First-principles data

At the PBEsol level, the band of the antisymmetric C-H stretch of CH3 bonded to N (the lower in wavenumber of 2 such; 2 modes per cell) at the reacting site after the step Si-H* + Mo(NtBu)2(NMe2)2 → Si-Mo(NtBu)2(NMe2)* + HNMe2 on Si(100)-(2×1):H with one H bonded to each Si of every dimer (cell area 1.2 nm²) (remark: not checked against measurements; the product may have lower forms) shows an IR intensity per cell with the field normal to the surface of 11 km/mol.
At the r2SCAN on HSE06 geometries level, the F_O–Y_Ge center in alpha-quartz germanium(IV) oxide (P3121) (charge -1, spin 1/2, about C1 symmetry, nucleus: Y with 3 O at 2.06 to 2.09 Å and 1 F at 2.16 Å, part of the defect, 3.11 Å from the atom with the most spin) (remark: this charge is never the stable one) shows a ∫(ρ↑ − ρ↓) dV over the atom's Voronoi cell of 0.040 electrons.
At the ωB97M-V without VV10//ωB97X-D3(BJ) level, gaseous WCl5(OSiMe3) (name: pentachloro(trimethylsiloxo)tungsten) shows a permanent dipole moment of 5.27 D.
According to RPBE on r2SCAN+rVV10 geometries, a shorted Hf0.5Zr0.5O2-based FeCAP (Pca21 phase, (111) orientation) with Rh(111) electrodes (6 cation planes thick, ordered alloy, fcc Rh strained to fit the film, abrupt single-domain model, polarization counted from cubic fluorite, with 1/2 O added and 1/2 H added for each outermost cation at its top interface, polarized toward the top interface) (remark: not checked against measurements) has an out-of-plane E-field in the film (negative if depolarizing) of 2.5 MV/cm.
At the r²SCAN level, the Na_Ca–H_i center in fluorite calcium difluoride (charge 0, C2v symmetry, local vibrational mode: the 2nd highest of 4, a bend or wag of H across its bonds to F and F) shows an ω_harm of 1522 1/cm and a harmonic wavenumber with deuterium substituted for the hydrogen atom of the defect of 1086 1/cm.
According to CCSD(T)//ωB97X-D3(BJ), the gas-phase dissociative electron attachment e⁻ + InCl(NMe3) → In(NMe3)⁻ (as loosely held pieces) + Cl (remark: not checked against measurements) has a thermochemical reaction threshold ΔE(0 K) of 4.55 eV.
According to PBEsol on rescaled r2SCAN geometries, an unsupported 0.87-nm-thick nanosheet with (111) faces, made of TiSi2 (titanium disilicide) (Fddd) (shortest axis a, longest axis c, slab of 14 atomic planes terminated by Si on both sides, cut 0.28 Å above the next Si plane, top face carrying an ordered Cl layer at 4.4 atoms nm⁻², at 300 K with current in the [10-1] direction) (remark: not checked against measurements) has a Sharvin conductance per width G_Sh/W at a Fermi-level offset of -0.2 eV of 4.06 G₀/nm, a Sharvin conductance per width G_Sh/W at a Fermi-level offset of -0.1 eV of 3.51 G₀/nm, a Sharvin conductance per width G_Sh/W at a Fermi-level offset of +0.1 eV of 4.19 G₀/nm and a Sharvin conductance per width G_Sh/W at a Fermi-level offset of +0.2 eV of 4.20 G₀/nm.
According to harmonic transition-state theory on rev-vdW-DF2, the reaction cyclo[CCCCHCHCH]* → CCHCHCHCC* on Si-terminated tetragonal WSi2(112) precovered with 14.5 Si per nm² (surface cell area 1.24 nm²) (remark: this method missed its lab check on clean surfaces' barriers; the surface itself rearranges; the layer rearranges into a lower form than its reference; the search may have missed a lower arrangement of the layer) has a log10 of the rate constant of the forward reaction in s⁻¹ at 200 °C of -10.5, a log10 of the rate constant of the forward reaction in s⁻¹ at 300 °C of -6.3 and a log10 of the rate constant of the forward reaction in s⁻¹ at 400 °C of -3.4.
According to rev-vdW-DF2, a parallel bilayer of CdI2-type PbCl2 in AbC CaB stacking (sites lettered from the bottom, anions in capitals) (remark: not checked against measurements) has an E_rel (reference: AbC AbC stacking) of 79.96 meV per unit cell and an interlayer spacing d (between the facing atomic planes) of 3.648 Å.
According to transition-state theory with Eckart tunneling on CCSD(T)//ωB97X-D3(BJ), the protonolysis reaction Hf(CH3O)Cl3(g) + CH3OH(g) → Hf(CH3O)2Cl2(g) + HCl(g) (remark: the same calculation in ωB97M-V missed its lab check on rates; its basis overbinds saddles with such heavy atoms, so the barrier is probably too low) has a log10 of the high-pressure-limit rate constant (cm³ molecule⁻¹ s⁻¹) at 100 °C of -14.9, a log10 of the high-pressure-limit rate constant (cm³ molecule⁻¹ s⁻¹) at 200 °C of -14.7, a log10 of the high-pressure-limit rate constant (cm³ molecule⁻¹ s⁻¹) at 300 °C of -14.6 and a log10 of the high-pressure-limit rate constant (cm³ molecule⁻¹ s⁻¹) at 400 °C of -14.4.
According to rev-vdW-DF2, H transfer to the surface (SiH2I2* → SiHI2* + H*) on the Si-terminated (112) slab of tetragonal MoSi2 with a preadsorbed I layer of 5.6 atoms nm⁻² (surface cell area 1.24 nm²) (remark: this method missed its lab check on clean surfaces' barriers; the surface itself rearranges; the layer rearranges into a higher form than its reference, and a lower one may exist; the barrier may be far too high, as the path may not begin at the reactant's lowest pose; the search may have missed a lower arrangement of the layer) has a reverse activation barrier from the separately adsorbed products of 1.28 eV.
According to r²SCAN, an O atom (bonded to 2 In, 1 Ga and 1 Zn; 2.77 Å from the defect) at an O vacancy holding one H (charge -1; as H on metal; the missing O was bonded to 2 In and 1 Ga; nearest metals In at 1.9 Å, Ga at 1.9 Å, In at 2.4 Å, Zn at 2.6 Å and Zn at 3.3 Å) in amorphous mixed oxide of indium, gallium and zinc in the atomic proportions 2:1:3 (remark: not checked against measurements; a learned potential made the glass; it may ionize in a larger cell; metals trap two of the electrons, and in HSE06 such forms are almost never as stable as charge +1; without the cell's charged background, about 0.2 eV higher per unit of positive charge; with the core hole its sign may differ) has an initial-state oxygen 1s core-electron binding energy minus its mean value in the film without defects of 0.44 eV and an initial-state O 1s core-level binding energy shift relative to the same atom in the defect-free structure of -0.07 eV.